{"compound": "ZnNi3S4", "space_group": "Pm-3n", "method": "r²SCAN+rVV10", "calculated Eg [eV]": 0.00}
{"compound": "Zn2TeS", "space_group": "Pna21", "method": "r²SCAN+rVV10", "calculated Eg [eV]": 2.25, "observed": "ZnS0.5Te0.5 (alloy): band gap = 2.36 eV"}